ScRhSe in F-43m
functional: the relaxation of a second structure type (r2SCAN)
DFT energy gap difference (ZrBeSi-type minus starting phase): 0.00 eV
ΔV/V for the transformation to the ZrBeSi structure type: -4.6 %

YRhTe in F-43m
functional: the relaxation of a second structure type (r2SCAN)
DFT energy gap difference (ZrBeSi-type minus starting phase): -0.61 eV
ΔV/V for the transformation to the ZrBeSi structure type: -2.9 %